PET-OMat-S (machine-learned potential) run on ZnMgSi₂P₄ (space group I4̄, #82) finished: bulk modulus B0 = 77 GPa
PET-OMat-S (machine-learned potential) run on Pd₄Fe₂SeS₃ (space group Cm, #8) finished: bulk modulus B0 = 115 GPa